{"formula": "Ru2Al3", "sg": "#139", "case": "N at a vacancy of Ru near Ru on Al's site, replacing one 2a Al atom", "xc": "DFT-PBEsol", "remark": "not checked against measurements", "formation energy relative to that of off-center N on Al's site, at the 2a Al site [eV]": -0.16}